Computed values

According to rev-vdW-DF2, the surface step SiH₄* + F* → SiH₃* + HF* on the Si-terminated TaSi₂(10-12) surface carrying 15.7 preadsorbed F per nm² (slab area 1.53 × 10⁻¹⁴ cm² per cell) (remark: the layer has a lower arrangement that the search missed; the surface itself rearranges; the layer rearranges into a lower form than its reference; the search may have missed a lower arrangement of the layer; may include a further rebuilding of the surface; a lower path, on which other bonds change too, may exist) has a length of the breaking Si-H bond in the transition state of 2.07 Å, a hydrogen-fluorine distance in the activated complex (bond being formed) of 1.06 Å, a ν‡ (magnitude of the imaginary frequency, fixed slab) of 139 cm-1, a net atomic Bader charges summed over the adsorbate in the transition state of -0.07 e and a ZPE correction to the forward barrier of -0.02 eV.
At the rev-vdW-DF2 level, SiHBr₃* → SiBr₃* + H* on the Mo/Si-terminated (110) surface of tetragonal MoSi₂ (remark: it probably has a faster way to split; the saddle is mainly another motion than the bond's breaking) shows a length of the breaking Si-H bond in the transition state of 2.54 Å, a ν‡ (magnitude of the imaginary frequency, fixed slab) of 16 cm-1, a net atomic Bader charges summed over the adsorbate in the transition state of -0.88 e and a ZPE correction to the forward barrier of -0.05 eV.
At the rev-vdW-DF2 level, the reaction Si₂H₆* → SiH₃SiH₂* + H* on Co/Si-terminated CoSi(100) precovered with 1.9 (EtCp) per nm² (slab area 1.56 × 10⁻¹⁴ cm² per cell) shows a length of the breaking Si-H bond in the transition state of 2.75 Å, a ν‡ (magnitude of the imaginary frequency, fixed slab) of 388 cm-1, a net atomic Bader charges summed over the adsorbate in the transition state of -0.36 e and a ZPE correction to the forward barrier of -0.09 eV.